Calculated properties

Within HSE06, C on Al's site in alpha-Al2O3 (R-3c) (charge +2, spin 1/2, about C1 symmetry) is found to have a total spin population on the Al atoms of -0.02 electrons, a total spin population on the C atoms of 0.00 electrons and a total spin population on the O atoms of 1.02 electrons.